Calculated properties

- rhombohedral CaRhSb2 (No. 160), (11-20) facet, 4.3 Å thick film: PBEsol N(E) within ~0.2 eV of E_F 0.960 states/eV per atom
- tetragonal Sr2Cu2CoO2S2 (No. 139), (100) facet, 5.7 Å thick film: r2SCAN N(E) within ~0.2 eV of E_F 0.155 states/eV per atom, spin polarisation of the electronic states near the Fermi level -31.92 %, maximum atom-resolved spin moment 2.497 Bohr magnetons
- MnCo (Pmma), (100) surface, 7.8 Å film: r2SCAN N(E) within ~0.2 eV of E_F 1.350 states/eV per atom
- BaSrAu4, film with its surfaces parallel to the (100) planes, ~7 Å thick ({11-20} of the parent hexagonal lattice), outermost Au replaced by Cu: HSE06 N(E) within ~0.2 eV of E_F 0.286 states/eV per atom
- tetragonal BaAu2GaAl (No. 119), (100) facet, 8.9 Å thick film: WC N(E) within ~0.2 eV of E_F 0.686 states/eV per atom
- SrLa4Se5 (I4/mmm), (100) surface, 8.5 Å film: vdW-DF3-opt1 N(E) within ~0.2 eV of E_F 0.669 states/eV per atom
- RhPt2Ge4 (C2/m), (010) surface, 6.7 Å film: WC N(E) within ~0.2 eV of E_F 0.460 states/eV per atom
- rhombohedral Sc3CF3 (No. 148), freestanding sheet, 1L: TM N(E) within ~0.2 eV of E_F 0.407 states/eV per atom
- orthorhombic LuAu3 (No. 59), (100) facet, 9.8 Å thick film: HISS+SOC (remark: doubtful) N(E) within ~0.2 eV of E_F 0.333 states/eV per atom
- orthorhombic CaPdAs2 (No. 63): MS-B86bl N(E) within ~0.2 eV of E_F 0.335 states/eV per atom
- orthorhombic Ti5VRh6 (No. 71), (001) facet, 12.1 Å thick film: vdW-DF3-opt1 N(E) within ~0.2 eV of E_F 0.936 states/eV per atom
- orthorhombic Ba3Pb5 (No. 63), (110) facet, 14.0 Å thick film: PBEsol N(E) within ~0.2 eV of E_F 0.543 states/eV per atom
- ZrNbRuC (P-6m2): r2SCAN N(E) within ~0.2 eV of E_F 0.582 states/eV per atom
- monoclinic TaSnSSe3 (No. 6), freestanding sheet, 1L: LDA N(E) within ~0.2 eV of E_F 0.404 states/eV per atom
- tetragonal MgLa2Cu2 (No. 127), (101) facet, 5.2 Å thick film: r2SCAN N(E) within ~0.2 eV of E_F 1.101 states/eV per atom
- ZrCu2Ga (Fm-3m), (110) surface, 6.5 Å film: rev-vdW-DF2 N(E) within ~0.2 eV of E_F 0.609 states/eV per atom
- PuRu (Pm-3m): PBEsol+SOC (remark: doubtful) N(E) within ~0.2 eV of E_F 2.433 states/eV per atom, maximum atom-resolved spin moment 4.241 Bohr magnetons, largest magnitude of the atomic orbital moment μ_L 1.846 Bohr magnetons
- tetragonal SrAu2Zn2 (No. 129), (100) facet, 4.5 Å thick film: LDA (remark: doubtful: the k-mesh, or the interpolation on it, may be too coarse) N(E) within ~0.2 eV of E_F 0.337 states/eV per atom
- Y2ZnIn (Fm-3m), (110) surface, 7.7 Å film: PBEsol (remark: doubtful) N(E) within ~0.2 eV of E_F 0.871 states/eV per atom
- monoclinic Hf4ZrC2N3 (No. 12): r2SCAN+rVV10+SOC N(E) within ~0.2 eV of E_F 0.227 states/eV per atom
- tetragonal Ca2LaCu (No. 99), (110) facet, 7.6 Å thick film: r2SCAN N(E) within ~0.2 eV of E_F 1.153 states/eV per atom
- Ni2Zr2Ge3 (Cmcm), (110) surface, 7.6 Å film: PBEsol N(E) within ~0.2 eV of E_F 0.709 states/eV per atom
- tetragonal Nb8W (No. 139), (110) facet, 20.8 Å thick film: PBEsol N(E) within ~0.2 eV of E_F 1.260 states/eV per atom
- orthorhombic Au6Sn3Bi (No. 36), (010) facet, 10.8 Å thick film: PBEsol (remark: doubtful) N(E) within ~0.2 eV of E_F 0.292 states/eV per atom